Computed values

| Crystal | Space group | Case | Functional | Remark | Result |
|---|---|---|---|---|---|
| non-crystalline In-Ga oxide of metal composition In:Ga = 1:5 | - | Ga atom (bonded to 5 O at 1.88 to 2.02 Å) (the lower in coupling of 2 such), non-defective cell, melt-quench realization 2 | HSE06 on r²SCAN geometries | such values missed their lab check; a learned potential made the glass; the sign means little, as η is near 1 | ⁷¹Ga quadrupole coupling constant (C_Q) -18.0 MHz |
| gas-phase dissociation Hdmamp → CH3C(CH2)(CH3)OH + NMe2 | - | parent molecule: 1-dimethylamino-2-methyl-2-propanol | r²SCAN-D4//ωB97X-D3(BJ) | not checked against measurements | BDE at 0 K 2.95 eV |
| *CH3C(O)CHCHCHC + *O → *CH2C(O)CHCHCHC + *OH on Rh(211) | - | - | harmonic transition-state theory on rev-vdW-DF2 | this method missed its lab check on barriers; the barrier may be too low, as DFT didn't follow the whole path | log₁₀(k1/s⁻¹), forward step, per site with θ = 1 for each adsorbed reactant, T = 200 °C 0.1; log₁₀(k1/s⁻¹), forward step, per site with θ = 1 for each adsorbed reactant, T = 300 °C 2.2; log₁₀(k1/s⁻¹), forward step, per site with θ = 1 for each adsorbed reactant, T = 400 °C 3.7; log₁₀(k_−1/s⁻¹), reverse step, per site with θ = 1 for each reacting adsorbate, T = 300 °C 1.7 |
| L12 HfRh3 | - | after r2SCAN structural relaxation | r²SCAN + Boltzmann transport with a constant mean free path | this method missed its lab check | low-field ordinary Hall constant at 295 K (positive if hole-like) 1.37 ×10⁻¹⁰ m³/C |
| electron-induced dipolar dissociation of gaseous TaCl4(OAc) into Cl⁻ and TaCl3(OAc)⁺ | - | - | r²SCAN-D4//ωB97X-D3(BJ) | not checked against measurements | 0 K thermochemical threshold energy 7.01 eV |
| interstitial H in amorphous InGaZnO4 (cooled at 270 K/ps) | - | charge -1, as a hydroxyl whose O is bonded to Ga at 1.90 Å, In at 2.30 Å, with the next O 2.51 Å from H | r2SCAN | a learned potential made the glass; this method's wavenumbers just missed their lab check | harmonic O-H stretching frequency 3636 1/cm; r(O–H) 0.971 Å; H Bader charge 0.57 e |
| the gas-phase reaction Pd(PF3)4 → Pd(PF3)3 + PF3 | - | - | a collision-limit estimate on PBE0-D3(BJ) | not checked against measurements | upper-bound log10 k(p→∞) at 200 °C, with k in s⁻¹ 11.4 |
| the reaction SiHCl2* → SiHCl* + Cl* on Si-terminated MnP-type RhSi(011) (axes b < a < c) | - | - | harmonic transition-state theory on RPBE//rev-vdW-DF2 | - | log10 of the forward rate constant in s⁻¹ at 200 °C 12.1; log10 of the forward rate constant in s⁻¹ at 300 °C 12.2; log10 of the forward rate constant in s⁻¹ at 400 °C 12.3; log₁₀(k_−1/s⁻¹), reverse step, per site with θ = 1 for each reacting adsorbate, T = 300 °C 8.8 |
| shorted PbTiO3 FeCAP (P4mm phase, (001) orientation) with RuO2-terminated SrRuO3(001) on both sides | - | 17 cation planes thick, ending in PbO, cubic perovskite SrRuO3 strained to fit the film, abrupt single-domain model, with Sr in place of all the outermost cations at its top interface | RPBE on r²SCAN+rVV10 geometries | not checked against measurements; carriers spilled into the film in r2SCAN+rVV10, so barriers and fields reflect a pinned band edge, not the interface; sensitive to spin; a band edge is near the Fermi level in r2SCAN+rVV10, so carriers may spill into the film; such voltages were far off in lab checks, mostly with the wrong sign | internal bias voltage at zero displacement field (top minus bottom electron barrier height) 0.03 V |
| gaseous RhCl⁺ | - | quartet, cation of: rhodium monochloride | ωB97X-D3(BJ) | - | ZPE correction 0.028 eV; harmonic vibrational frequency 448 1/cm |
| B3-type AlN with Nd at 33.3% cation-site occupancy | - | zero external stress, random alloy modelled by one Al32Nd16N48 SQS | LDA | the same calculation in HSE06 missed its lab check; 4f levels left out | calculated band gap (counting any defect levels) 2.32 eV |
| MgO (magnesium monoxide) | Fm-3m, #225 | Ag(Mg), charge state -1, free-carrier scattering neglected, defect concentration 1 × 10²⁰ cm⁻³ | HSE06 (partly with r²SCAN force constants) + T-matrix and Boltzmann transport | the same calculation in r2SCAN missed its lab check on dopants that give free carriers; the defect's scattering is probably a little low | κ_lat at 300 K with boundary scattering (L = 20 nm) 16.8 W m-1 K-1; κ_lat at 300 K with boundary scattering (L = 100 nm) 25.8 W m-1 K-1; κ_lat at 300 K with boundary scattering (L = 1000 nm) 33.2 W m-1 K-1 |
| hydroxylated monoclinic HfO2(-111), with 2.3 terminal OH and 2.3 bridging OH per nm² | - | C atom (in C10H24MoN3; bonded to 3 H and C; 3.7 Å above the adsorbate-free surface's top heavy atom; one of 3 alike) of the adsorbed product of the step O-H* + Mo(NtBu)2(NMe2)2 → O-Mo(NtBu)2(NMe2)* + HNMe2, coverage 0.76 per nm² | PBEsol ΔSCF on r²SCAN+rVV10 geometries | not checked against measurements; the product may have lower forms | core-level C 1s binding-energy shift (relative to C bonded to 3 H and C in gaseous Mo(NtBu)2(NMe2)2) 0.24 eV |
| Rh5Ge3 | Pbam, #55 | r²SCAN meta-GGA geometry, axes labelled b, a, c from longest to shortest | HSE06 + Boltzmann transport with a constant relaxation time | the same calculation in r2SCAN missed its lab check on Hall coefficients for a constant mean free path; a component's sign depends on the scattering that is assumed | normal Hall coefficient at 295 K (low field along a, negative for n-type conduction) 0.229 ×10⁻¹⁰ m³/C; normal Hall coefficient at 295 K (low field along b, negative for n-type conduction) 1.51 ×10⁻¹⁰ m³/C; weak-field ordinary Hall constant at 295 K for a c-axis field (positive if hole-like) 2.11 ×10⁻¹⁰ m³/C; ordinary ⟨RH⟩ (295 K, B → 0, orientation average) 1.28 ×10⁻¹⁰ m³/C |
| alpha-gallia | - | Fe(i) | r2SCAN | - | QTAIM charge of the Fe atom with the defect in the +4 charge state 1.73 e; QTAIM charge of the Fe atom with the defect in the +3 charge state 1.50 e; QTAIM charge of the Fe atom with the defect in the +1 charge state 0.91 e |
| cyclo[CCCH(O)CCHCH]_ad → CCHCHCCCHO_ad on the (111) surface of Mo | - | - | optB88-vdW//rev-vdW-DF2 | not checked against measurements | reaction energy E_rxn, non-interacting separate adsorbates -1.19 eV |